At the r2SCAN level, the (110) surface of SmPt4In in F-43m (ending in half a plane of Pt over SmPt2In) shows an azimuthally averaged tensile surface stress of 1.5 N/m. According to r2SCAN, the (100) PbFCl-type lanthanum fluorosulfide surface (LaSF termination above LaSF) has an azimuthally averaged tensile surface stress of 0.3 N/m. At the r2SCAN level, the (001) surface of Bi2Ge2O7 in C2/m (ending in half a plane of Bi over 3 O) shows an azimuthally averaged tensile surface stress of 0.3 N/m. At the r²SCAN+rVV10 level, the (10-12) BaSrAg2P2 surface in P-3m1, No. 164 (P termination above Ag) shows an azimuthally averaged tensile surface stress of 0.2 N/m. At the r2SCAN level, the (001) Y5Ir2 surface in C2/c, No. 15 (YIr termination above Y) shows an azimuthally averaged tensile surface stress of 0.7 N/m. At the r2SCAN level, the (110) La2InSi2 surface in Pbam, No. 55 (In termination above Si) shows an azimuthally averaged tensile surface stress of 0.8 N/m. According to r2SCAN, a (010) slab of GaSbO4 (gallium antimonate) in Cmmm, No. 65 (O termination above GaSbO2) has an azimuthally averaged tensile surface stress of 2.0 N/m. According to r2SCAN, the (112) Mn3Co surface in Immm, No. 71 (Mn3Co termination above Mn3Co) has an azimuthally averaged tensile surface stress of 1.0 N/m. According to r2SCAN, the (001) Li2Cu2TeO6 surface in C2/m, No. 12 (a half-occupied layer of Li termination above 2 O, pattern: 2 of 2 that end so) has an azimuthally averaged tensile surface stress of -0.3 N/m. At the r2SCAN level, the (001) SrAgAl6 surface in P4/mmm, No. 123 (a half-occupied layer of Sr termination above Al) shows an azimuthally averaged tensile surface stress of 1.9 N/m. According to r2SCAN, the (010) surface of YCoSi2 in Cmcm (ending in Si over Y) has an azimuthally averaged tensile surface stress of -0.1 N/m. At the r2SCAN level, the (20-1) Ca4Pd4Si3 surface in C2/c, No. 15 (Ca termination above Ca and Pd) shows an azimuthally averaged tensile surface stress of 0.5 N/m. According to r2SCAN, the (10-12) YZnGa surface in P63/mmc, No. 194 (ZnGa termination above 2 Y) has an azimuthally averaged tensile surface stress of 1.0 N/m. At the r2SCAN level, a (10-11) slab of KLuS2 (potassium lutetium sulfide) in R-3m, No. 166 (a half-occupied layer of K termination above S) shows an azimuthally averaged tensile surface stress of 0.5 N/m. At the r2SCAN level, the (31-1) surface of LiN3 in C2/m (ending in N over LiN) shows an azimuthally averaged tensile surface stress of -0.1 N/m. At the r2SCAN level, the (110) MnRh5Al4 surface in P4/mmm, No. 123 (MnRh5Al4 termination above MnRh5Al4) shows an azimuthally averaged tensile surface stress of 2.8 N/m.